Benchmark for LiAlO2 (Pna21)

### Density
| source | value | notes |
|---|---|---|
| HSE06 | 2.718 g/cm³ | calculated |
| r2SCAN | 2.72 g/cm³ | calculated |
| PBE | 2.63 g/cm³ | calculated |
| r²SCAN+rVV10 | 2.75 g/cm³ | calculated |
| PBEsol | 2.704 g/cm³ | calculated |
| measured | 2.685 g/cm³ | β, orthorhombic |